At the r²SCAN level, NiVB2 [Pnma, #62] shows a field gradient Vzz (V) of 0.95 ×10²¹ V/m², a field gradient's asymmetry (V) of 0.94, a quadrupole coupling size (V) of 1.19 MHz, a highest NQR line (V) of 0.231 MHz, a field gradient Vzz (Ni) of 2.36 ×10²¹ V/m² and a field gradient's asymmetry (Ni) of 0.57.
At the r²SCAN level, ThSO7Te [P21/c, #14] shows a field gradient Vzz (Th) of 25.8 ×10²¹ V/m², a field gradient's asymmetry (Th) of 0.95, a quadrupole coupling size (Th) of 1941 MHz, a highest NQR line (Th) of 517 MHz, a field gradient Vzz (Te) of -49.1 ×10²¹ V/m² and a field gradient's asymmetry (Te) of 0.35.
According to r²SCAN, Zn2Ru2YC [P4/mmm, #123] has a field gradient Vzz (Y) of -4.10 ×10²¹ V/m², a field gradient's asymmetry (Y) of 0.00, a field gradient Vzz (Ru) of 9.46 ×10²¹ V/m², a field gradient's asymmetry (Ru) of 0.43, a quadrupole coupling size (Ru) of 105 MHz and a highest NQR line (Ru) of 30.5 MHz.
At the r²SCAN level, Ga3RhCa2 [P63/mmc, #194] shows a field gradient Vzz (Ga) of -8.13 ×10²¹ V/m², a field gradient's asymmetry (Ga) of 0.00, a quadrupole coupling size (Ga) of 33.6 MHz and a highest NQR line (Ga) of 16.8 MHz.
According to r2SCAN+rVV10, CeCBr [C2/m, #12] has a field gradient Vzz (C) of -4.28 ×10²¹ V/m², a field gradient's asymmetry (C) of 0.00, a field gradient Vzz (Br) of 2.62 ×10²¹ V/m², a field gradient's asymmetry (Br) of 0.01, a quadrupole coupling size (Br) of 19.5 MHz and a highest NQR line (Br) of 9.77 MHz.
According to r2SCAN+rVV10, InScMgCl6 [P-31c, #163] has a field gradient Vzz (Mg) of -0.03 ×10²¹ V/m², a field gradient's asymmetry (Mg) of 0.00, a quadrupole coupling size (Mg) of 0.145 MHz, a highest NQR line (Mg) of 0.043 MHz, a field gradient Vzz (Sc) of 0.00 ×10²¹ V/m² and a field gradient Vzz (In) of -1.71 ×10²¹ V/m².
According to r2SCAN+rVV10, HgCsBr2 [I-42m, #121] has a field gradient Vzz (Cs) of 4.28 ×10²¹ V/m², a field gradient's asymmetry (Cs) of 0.00, a quadrupole coupling size (Cs) of 0.355 MHz, a highest NQR line (Cs) of 0.076 MHz, a field gradient Vzz (Br) of 27.4 ×10²¹ V/m² and a field gradient's asymmetry (Br) of 0.03.
At the r²SCAN level, Al2Ir3Y [P6/mmm, #191] shows a field gradient Vzz (Y) of 4.26 ×10²¹ V/m², a field gradient's asymmetry (Y) of 0.00, a field gradient Vzz (Al) of -3.00 ×10²¹ V/m², a field gradient's asymmetry (Al) of 0.00, a quadrupole coupling size (Al) of 10.6 MHz and a highest NQR line (Al) of 3.19 MHz.
According to r²SCAN, SnAgSc2 [P4/mmm, #123] has a field gradient Vzz (Sn) of -10.3 ×10²¹ V/m² and a field gradient's asymmetry (Sn) of 0.00.
At the r²SCAN level, RuMg8 [I4/mmm, #139] shows a field gradient Vzz (Ru) of -0.36 ×10²¹ V/m², a field gradient's asymmetry (Ru) of 0.00, a quadrupole coupling size (Ru) of 3.97 MHz and a highest NQR line (Ru) of 1.19 MHz.
At the r2SCAN+U level, WMnYNaO6 [P21, #4] shows a field gradient Vzz (Mn) of 1.00 ×10²¹ V/m², a field gradient's asymmetry (Mn) of 0.79, a quadrupole coupling size (Mn) of 7.95 MHz, a highest NQR line (Mn) of 2.18 MHz, a field gradient Vzz (W) of 6.65 ×10²¹ V/m² and a field gradient's asymmetry (W) of 0.96.
According to r²SCAN, MnCuK2S4 [Fddd, #70] has a field gradient Vzz (K) of 0.63 ×10²¹ V/m², a field gradient's asymmetry (K) of 0.78, a quadrupole coupling size (K) of 0.914 MHz, a highest NQR line (K) of 0.501 MHz, a field gradient Vzz (Cu) of -0.54 ×10²¹ V/m² and a field gradient's asymmetry (Cu) of 0.74.
According to r2SCAN+rVV10, C14H28N2O8 [P-1] has a field gradient Vzz (N) of -3.73 ×10²¹ V/m², a field gradient's asymmetry (N) of 0.22, a quadrupole coupling size (N) of 1.84 MHz and a highest NQR line (N) of 1.49 MHz.
According to r²SCAN, CuLa4Ge8 [Pmm2, #25] has a field gradient Vzz (Cu) of 1.12 ×10²¹ V/m², a field gradient's asymmetry (Cu) of 0.28, a quadrupole coupling size (Cu) of 5.94 MHz and a highest NQR line (Cu) of 3.00 MHz.
According to r2SCAN+rVV10, CaLiI3 [P21/m, #11] has a field gradient Vzz (Li) of -0.036 ×10²¹ V/m², a field gradient's asymmetry (Li) of 0.44, a quadrupole coupling size (Li) of 0.035 MHz, a highest NQR line (Li) of 0.018 MHz, a field gradient Vzz (Ca) of 0.40 ×10²¹ V/m² and a field gradient's asymmetry (Ca) of 0.84.
At the r²SCAN level, ZrScGe2 [P2/c, #13] shows a field gradient Vzz (Sc) of -0.52 ×10²¹ V/m², a field gradient's asymmetry (Sc) of 0.05, a quadrupole coupling size (Sc) of 2.76 MHz, a highest NQR line (Sc) of 0.592 MHz, a field gradient Vzz (Zr) of 0.99 ×10²¹ V/m² and a field gradient's asymmetry (Zr) of 0.39.
According to r2SCAN+U, Sr2TiTaO6 [P4/mmm] has a field gradient Vzz (Sr) of 0.62 ×10²¹ V/m², a field gradient's asymmetry (Sr) of 0.00, a quadrupole coupling size (Sr) of 4.55 MHz, a highest NQR line (Sr) of 0.758 MHz, a field gradient Vzz (Ti) of 0.35 ×10²¹ V/m² and a field gradient's asymmetry (Ti) of 0.00.
According to r2SCAN+rVV10, In4IrS2 [C2/m, #12] has a field gradient Vzz (S) of -3.79 ×10²¹ V/m², a field gradient's asymmetry (S) of 0.98, a quadrupole coupling size (S) of 6.36 MHz and a highest NQR line (S) of 3.65 MHz.
At the r²SCAN level, CoFeLa2Ge2C [Cm, #8] shows a field gradient Vzz (Fe) of -2.84 ×10²¹ V/m², a field gradient's asymmetry (Fe) of 0.50, a field gradient Vzz (Co) of 1.88 ×10²¹ V/m², a field gradient's asymmetry (Co) of 0.83, a quadrupole coupling size (Co) of 19.1 MHz and a highest NQR line (Co) of 3.79 MHz.
At the r²SCAN level, Dy3Se4 [I-43d, #220] shows a field gradient Vzz (Se) of 3.31 ×10²¹ V/m² and a field gradient's asymmetry (Se) of 0.00.
At the r2SCAN+rVV10 level, NpLi2K2Se4 [C2/m, #12] shows a field gradient Vzz (K) of -0.53 ×10²¹ V/m², a field gradient's asymmetry (K) of 0.17, a quadrupole coupling size (K) of 0.779 MHz, a highest NQR line (K) of 0.391 MHz, a field gradient Vzz (Li) of -0.03 ×10²¹ V/m² and a field gradient's asymmetry (Li) of 0.41.
According to r²SCAN, La2RuAl [P63cm] has a field gradient Vzz (Ru) of 22.2 ×10²¹ V/m², a field gradient's asymmetry (Ru) of 0.12, a quadrupole coupling size (Ru) of 247 MHz and a highest NQR line (Ru) of 73.8 MHz.
According to r2SCAN+rVV10, GaHgSeBr [P3m1, #156] has a field gradient Vzz (Ga) of -4.79 ×10²¹ V/m², a field gradient's asymmetry (Ga) of 0.00, a quadrupole coupling size (Ga) of 19.8 MHz, a highest NQR line (Ga) of 9.91 MHz, a field gradient Vzz (Se) of -12.9 ×10²¹ V/m² and a field gradient's asymmetry (Se) of 0.00.
At the r²SCAN level, SnMg14Sb [P-6m2, #187] shows a field gradient Vzz (Sb) of 7.07 ×10²¹ V/m², a field gradient's asymmetry (Sb) of 0.00, a quadrupole coupling size (Sb) of 92.9 MHz and a highest NQR line (Sb) of 27.9 MHz.
At the r2SCAN+rVV10 level, Fr2AgCmCl6 [Fm-3m] shows a field gradient Vzz (Fr) of 0.00 ×10²¹ V/m², a field gradient Vzz (Ag) of 0.00 ×10²¹ V/m², a field gradient Vzz (Cm) of 0.00 ×10²¹ V/m², a field gradient Vzz (Cl) of 5.37 ×10²¹ V/m², a field gradient's asymmetry (Cl) of 0.00 and a quadrupole coupling size (Cl) of 10.6 MHz.
According to r²SCAN, GaZn3Hf4 [Pmm2, #25] has a field gradient Vzz (Ga) of 6.77 ×10²¹ V/m², a field gradient's asymmetry (Ga) of 0.03, a quadrupole coupling size (Ga) of 28.0 MHz and a highest NQR line (Ga) of 14.0 MHz.
At the r²SCAN level, PdY6As2Se3 [C2/m, #12] shows a field gradient Vzz (As) of 1.03 ×10²¹ V/m², a field gradient's asymmetry (As) of 0.99, a quadrupole coupling size (As) of 7.72 MHz and a highest NQR line (As) of 4.45 MHz.
At the r²SCAN level, AuOF [R-3, #148] shows a field gradient Vzz (O) of -11.3 ×10²¹ V/m², a field gradient's asymmetry (O) of 0.31, a quadrupole coupling size (O) of 7.02 MHz, a highest NQR line (O) of 2.07 MHz, a field gradient Vzz (F) of 23.8 ×10²¹ V/m² and a field gradient's asymmetry (F) of 0.04.
According to r²SCAN, Rb2CsBO3 [Pmmn, #59] has a field gradient Vzz (Cs) of -16.1 ×10²¹ V/m², a field gradient's asymmetry (Cs) of 0.19, a quadrupole coupling size (Cs) of 1.33 MHz, a highest NQR line (Cs) of 0.285 MHz, a field gradient Vzz (Rb) of -5.94 ×10²¹ V/m² and a field gradient's asymmetry (Rb) of 0.32.
According to r²SCAN, Ba3Pd2Ag3 [Cmcm] has a field gradient Vzz (Pd) of 7.91 ×10²¹ V/m², a field gradient's asymmetry (Pd) of 0.46, a quadrupole coupling size (Pd) of 126 MHz and a highest NQR line (Pd) of 36.4 MHz.
At the r2SCAN+U level, MnCr2Ti3P6O24 [P1, #1] shows a field gradient Vzz (Mn) of 3.28 ×10²¹ V/m², a field gradient's asymmetry (Mn) of 0.77, a quadrupole coupling size (Mn) of 26.2 MHz and a highest NQR line (Mn) of 7.20 MHz.
At the r2SCAN+rVV10 level, Mo6BaTe3S3 [P-6, #174] shows a field gradient Vzz (Ba) of 8.79 ×10²¹ V/m², a field gradient's asymmetry (Ba) of 0.00, a quadrupole coupling size (Ba) of 50.2 MHz, a highest NQR line (Ba) of 25.1 MHz, a field gradient Vzz (Te) of 17.3 ×10²¹ V/m² and a field gradient's asymmetry (Te) of 0.68.